## CaNi2O5 (Pmmn, #59), T/K = 300
r²SCAN+U results
lattice thermal conductivity along the a axis within a single 100 nm grain: 8.1 W/m·K
grain-interior phonon thermal conductivity parallel to b at 100 nm grain size: 6.7 W/m·K
κL ∥ c (within one 100 nm grain): 2.9 W/m·K

## α-Zr2O(PO4)2 (C2/m), at 600 K
r2SCAN meta-GGA results
lattice thermal conductivity along the a axis within a single 100 nm grain: 1.9 W/m·K
grain-interior phonon thermal conductivity parallel to b at 100 nm grain size: 3.0 W/m·K
κL ∥ c (within one 100 nm grain): 1.4 W/m·K

## GaLaOSe2 (Pca21, #29), T/K = 600
r2SCAN meta-GGA results
lattice thermal conductivity along the a axis within a single 100 nm grain: 1.9 W/m·K
grain-interior phonon thermal conductivity parallel to b at 100 nm grain size: 0.78 W/m·K
κL ∥ c (within one 100 nm grain): 2.2 W/m·K

## calcium platinum oxide (Ca2Pt3O8) (C2/m, #12), T/K = 300
r2SCAN meta-GGA results
lattice thermal conductivity along the a axis within a single 100 nm grain: 5.6 W/m·K
grain-interior phonon thermal conductivity parallel to b at 100 nm grain size: 11 W/m·K
κL ∥ c (within one 100 nm grain): 12 W/m·K

## Ba6FO5 (C2/m, #12), T/K = 300
r2SCAN meta-GGA results
remark: metallic, and in good metals electrons carry most of the heat; the lattice part leaves out scattering by electrons, so may be too high
lattice thermal conductivity along the a axis within a single 100 nm grain: 2.4 W/m·K
grain-interior phonon thermal conductivity parallel to b at 100 nm grain size: 2.2 W/m·K
κL ∥ c (within one 100 nm grain): 2.4 W/m·K

## Nd2S2Te (P-3m1, #164), T/K = 600
r²SCAN+rVV10 results
lattice thermal conductivity along the a axis within a single 100 nm grain: 1.4 W/m·K
grain-interior phonon thermal conductivity parallel to b at 100 nm grain size: 1.4 W/m·K
κL ∥ c (within one 100 nm grain): 1.7 W/m·K

## Mg5SeS4 (I4/mmm), at 600 K
r2SCAN meta-GGA results
lattice thermal conductivity along the a axis within a single 100 nm grain: 3.0 W/m·K
grain-interior phonon thermal conductivity parallel to b at 100 nm grain size: 3.0 W/m·K
κL ∥ c (within one 100 nm grain): 1.7 W/m·K

## YBiO3 (R3c), at 300 K
r2SCAN meta-GGA results
lattice thermal conductivity along the a axis within a single 100 nm grain: 2.5 W/m·K
grain-interior phonon thermal conductivity parallel to b at 100 nm grain size: 2.5 W/m·K
κL ∥ c (within one 100 nm grain): 2.4 W/m·K

## Sc2O2Se (P63/mmc), at 300 K
r2SCAN meta-GGA results
lattice thermal conductivity along the a axis within a single 100 nm grain: 9.4 W/m·K
grain-interior phonon thermal conductivity parallel to b at 100 nm grain size: 9.4 W/m·K
κL ∥ c (within one 100 nm grain): 8.6 W/m·K

## CaP2S6 (C2/c, #15), T/K = 600
r2SCAN meta-GGA results
lattice thermal conductivity along the a axis within a single 100 nm grain: 0.56 W/m·K
grain-interior phonon thermal conductivity parallel to b at 100 nm grain size: 0.55 W/m·K
κL ∥ c (within one 100 nm grain): 0.98 W/m·K

## Sr3WO6 (R-3), at 600 K
r2SCAN meta-GGA results
lattice thermal conductivity along the a axis within a single 100 nm grain: 2.2 W/m·K
grain-interior phonon thermal conductivity parallel to b at 100 nm grain size: 2.2 W/m·K
κL ∥ c (within one 100 nm grain): 1.9 W/m·K

## magnesium mercury cadmium sulfide (MgHgCd2S4) (I-42m, #121), T/K = 300
r²SCAN+rVV10 results
lattice thermal conductivity along the a axis within a single 100 nm grain: 1.4 W/m·K
grain-interior phonon thermal conductivity parallel to b at 100 nm grain size: 1.4 W/m·K
κL ∥ c (within one 100 nm grain): 0.99 W/m·K